First-principles data

Task: estimate the HSE06 on r2SCAN geometries result for an H atom (of a hydroxyl; nearest O at 0.991 and 1.73 Å; its O has Zn at 2.04 Å (which has 4 O), Zn at 2.11 Å (4 O), In at 2.30 Å (5 O)) at an O vacancy holding two H (charge +2; as one H on metal and a hydroxyl; the missing O was bonded to 2 In and 1 Zn; nearest metals In at 2.0 Å, In at 2.1 Å, Zn at 2.3 Å, In at 3.2 Å and Zn at 3.3 Å) in amorphous In-Ga-Zn oxide (In:Ga:Zn = 5:1:3) (remark: such values missed their lab check, which had only other elements; a learned potential made the glass).
Answer: quadrupole coupling C_Q of ²H 0.216 MHz and field-gradient asymmetry η 0.04

Task: estimate the r2SCAN on r2SCAN+rVV10 geometries result for the reaction Si-F + HBr → Si-Br + HF of one molecule with one Si-F bond in amorphous Si36F8O68 representing fluorosilicate glass (SiOF) with 7 at.% F (one representative 1.57 Å bond, attacked Si coordinated by 1 F and 3 O, leaving F by 1 Si) (remark: not checked against measurements; the glass is a bond-switching model).
Answer: energy of the molecule beside the bond before it reacts (relative to the free gas and the empty glass) -0.10 eV

Task: estimate the r2SCAN-D4/SMD//B3LYP-D4 result for the aqueous-phase Si–O bond-breaking reaction between HF and SiH3-OH (3 additional explicit water molecules, 1 M etchant, associative mechanism) (remark: this method missed its lab check).
Answer: Gibbs energy barrier at 25 °C (largest rise from the reactants or any minimum reached first) 44.5 kJ/mol and log10 of the Eyring rate per bond in s⁻¹ (25 °C, 1 mol/L of etchant) 5.0

Q: What does r2SCAN+rVV10 give for Sb2/W(110) (lowest-energy isomer identified, without surface reaction) (remark: this method missed its lab check)?
A: The binding energy per atom against isolated adatoms (positive if bound) is -0.12 eV, the energy to detach one atom as an isolated adatom is -0.23 eV and the binding energy per atom against free atoms (positive if bound) is 4.82 eV.

Q: What does DFT-r2SCAN give for the N interstitial in corundum-type gallium(III) oxide (remark: the spin is unsure; a lower state may be missing)?
A: The unpaired electrons (charge +5) is 0.0, the unpaired electrons (charge +3) is 0.0, the unpaired electrons (charge +1) is 2, the unpaired electrons (charge 0) is 1, the unpaired electrons (charge -1) is 0.0 and the local moment on the N atom (charge +1, in its PAW sphere) is 0.84 μB.

Task: estimate the DFT-r2SCAN result for non-polar orthorhombic (Pbcn) HfO2 with Al on 6.25% of the cation sites and Nb on 6.25% of the cation sites (stress-free, one quasi-random Hf28Al2Nb2O64 cell) (remark: not checked against measurements).
Answer: energy relative to the polar Pca21 phase -11.8 meV per formula unit

Task: estimate the ωB97M-V//ωB97X-D3(BJ) result for the reactant complex of the gas-phase ligand exchange TiCpCl3 + Al(CH3)3 → Ti(CH3)CpCl2 + Al(CH3)2Cl (multiplicity: singlet) (remark: not checked against measurements).
Answer: enthalpy at 298 K relative to the separated reactants -39.4 kJ/mol

Task: estimate the optB88-vdW//rev-vdW-DF2 result for the conversion of H2O* + O* into 2 OH* on the Rh(211) slab (remark: the same calculation in rev-vdW-DF2 missed its lab check; the barrier may be too low, as DFT didn't follow the whole path; a lower minimum lies just before the saddle).
Answer: activation barrier from the separately adsorbed reactants 0.06 eV

Task: estimate the r2SCAN + a wind-force scattering model result for the vacancy-mediated Os self-diffusion jump in Os2Al3 (No. 139) (jump vector (0, 0, 0.21) in fractional coordinates, jump length 3.03 Å) (remark: this method missed its lab check; its sign is often wrong in transition metals).
Answer: electron-wind coefficient K, the wind's effective charge times the resistivity (negative if pushed along the electron flow) (current along the jump) -235 μΩ cm

Task: estimate the r2SCAN+rVV10 result for one CO2 molecule in hydrogenated amorphous silicon, with 10% H (modelled as H12Si108) (at one cell's lowest site, centred 2.8 Å from the nearest atom of the undisturbed glass, closest contact O to Si 2.87 Å) (remark: not checked against measurements; a learned potential made the glass; for the intact gas, which may also react with the glass).
Answer: solution energy (from the free gas, negative if bound) 0.55 eV and zero-point correction to the solution energy 0.02 eV

Q: What does DFT-r2SCAN give for the antiphase boundary with (110) as its boundary plane in boron arsenide (No. 216) (electron-doped to 2×10²⁰ free carriers/cm³, after lateral sliding from ideal registry)?
A: The expansion normal to the fault is -0.001 Å.

Q: What does ωB97M-V//ωB97X-D3(BJ) give for the gas-phase dissociative electron attachment e⁻ + GeMe2Br → GeMeBr + CH3⁻ (remark: not checked against measurements)?
A: The thermochemical threshold energy at 0 K is 1.62 eV.

Task: estimate the r2SCAN on r2SCAN+rVV10 geometries result for the reaction Si-O + NH3 → Si-NH2 + H-O of one molecule with one Si-O bond in bond-switching model of amorphous SiO2 at normal density (for one 1.64 Å Si–O bond selected for low product energy, attacked Si coordinated by 4 O, leaving O by 2 Si, Si–O–Si angle 143°) (remark: barely checked against measurements; the glass is a bond-switching model; probably about 0.2 eV too low, to judge by coupled cluster on molecules).
Answer: transition-state energy (relative to the free gas and the empty glass) 0.91 eV and activation barrier (from the molecule's lowest state beside the bond) 1.15 eV

Task: estimate the CCSD(T)//ωB97X-D3(BJ) result for ion-pair production in the gas phase (e + TaFCl2 → TaCl2⁺ + F⁻ + e) (remark: not checked against measurements; a ground state's spin is unsure).
Answer: thermochemical threshold energy at 0 K 10.89 eV

Task: estimate the RPBE + a Boltzmann size-effect model result for half-Heusler MgNiBi (F-43m) (averaged over orientations, single crystal with fully diffuse surfaces) (remark: not checked against measurements; its bulk resistivity comes from a calculation that missed its lab check).
Answer: thin-film resistivity at 295 K (5 nm thick) 23.1 μΩ cm, thin-film resistivity at 295 K (10 nm thick) 17.4 μΩ cm, thin-film resistivity at 295 K (20 nm thick) 14.3 μΩ cm and thin-film resistivity at 295 K (50 nm thick) 12.5 μΩ cm

Task: estimate the optB88-vdW//r2SCAN+rVV10 result for the reaction N-H* + Ru(EtCp)(dmpd) → N-Ru(dmpd)* + EtCpH (Ru(EtCp)(dmpd) = (2,4-dimethylpentadienyl)(ethylcyclopentadienyl)ruthenium) at a full inhibitor layer of butanal (bound by butanal → C4H8O*; 0.9 per nm²) on a-Si3N4 slab terminated by NH2 (4.3 nm⁻²) and NH (4.3 nm⁻²) (1.16 nm² supercell) (remark: not checked against measurements; its edge-sharing tetrahedra may be unusually reactive; one patch of a glass that a learned potential made; the slab has a lower form).
Answer: transition-state energy (relative to the separated reactants) 0.75 eV, shift of the transition-state energy by the inhibitor (inhibited less uninhibited surface, each at its best site) -0.08 eV, reaction energy (from the separated reactants to the adsorbed products) 0.02 eV and reaction energy (from the separated reactants to the separated products) 1.60 eV